ZnO (wurtzite), Mg content 16.7% of cation sites, (0001) film, equibiaxial strain +2%, one SQS realization (Zn40Mg8O48), single polarization domain by r2SCAN+rVV10 => clamped-ion contribution to the piezoelectric constant e33 -0.52 C m⁻², relaxed-ion minus clamped-ion piezoelectric constant e33 2.26 C m⁻², clamped-ion elastic stiffness constant c33 273 GPa
Zn-Zr co-doped wurtzite GaN with 8.33% Zn and 8.33% Zr on the cation sites, (0001) film, equibiaxial strain -2%, one SQS realization (Ga40Zn4Zr4N48), single polarization domain by r2SCAN+rVV10 => clamped-ion contribution to the piezoelectric constant e33 -1.01 C m⁻², relaxed-ion minus clamped-ion piezoelectric constant e33 1.86 C m⁻², clamped-ion elastic stiffness constant c33 459 GPa
Ge-substituted wurtzite GaN (cation-site fraction 6.25%) with compensating cation vacancies (cation-site fraction 2.08%), stress-free, Ga44Ge3N48 SQS supercell, one configuration, monodomain by r2SCAN+rVV10 => clamped-ion contribution to the piezoelectric constant e33 -0.84 C m⁻², relaxed-ion minus clamped-ion piezoelectric constant e33 1.65 C m⁻², clamped-ion elastic stiffness constant c33 464 GPa
polar orthorhombic (Pca21) Hf0.5Zr0.5O2 with Ga on 6.25% of the cation sites and compensating vacancies on 1.56% of the O sites, (111) film at +2% biaxial strain, one quasi-random Hf15Zr15Ga2O63 cell, single domain, axis 1 the long one and 3 along the polarization as counted from fluorite by r2SCAN+rVV10 (remark: functionals disagree widely) => clamped-ion contribution to the piezoelectric constant e33 0.55 C m⁻², relaxed-ion minus clamped-ion piezoelectric constant e33 -1.97 C m⁻²
polar orthorhombic (Pca21) HfO2 with Y on 12.5% of the cation sites and compensating vacancies on 3.12% of the O sites, biaxially strained (0%) (111) film, one Hf28Y4O62 special quasi-random supercell, monodomain state, direction 1 the long axis and direction 3 the polar axis, with P measured from fluorite by r2SCAN+rVV10 => clamped-ion contribution to the piezoelectric constant e33 0.49 C m⁻², relaxed-ion minus clamped-ion piezoelectric constant e33 -1.13 C m⁻², clamped-ion elastic stiffness constant c33 433 GPa
wurtzite GaN with compensating vacancies on 4.17% of the cation sites and compensating vacancies on 4.17% of the N sites, stress-free, Ga46N46 cell, single domain by r2SCAN+rVV10 => clamped-ion contribution to the piezoelectric constant e33 -0.76 C m⁻², relaxed-ion minus clamped-ion piezoelectric constant e33 1.34 C m⁻², clamped-ion elastic stiffness constant c33 408 GPa
GaN (wurtzite), Sb content 16.7% of cation sites, stress-free, Ga40Sb8N48 SQS supercell, one configuration, monodomain by r2SCAN+rVV10 (remark: the gap is narrow, which makes responses unsure) => clamped-ion contribution to the piezoelectric constant e33 -0.99 C m⁻², relaxed-ion minus clamped-ion piezoelectric constant e33 1.18 C m⁻², clamped-ion elastic stiffness constant c33 395 GPa
AlN (wurtzite), Sb content 4.17% of cation sites, stress-free, Al46Sb2N48 SQS supercell, one configuration, monodomain by r2SCAN+rVV10 => clamped-ion contribution to the piezoelectric constant e33 -0.49 C m⁻², relaxed-ion minus clamped-ion piezoelectric constant e33 1.56 C m⁻², clamped-ion elastic stiffness constant c33 442 GPa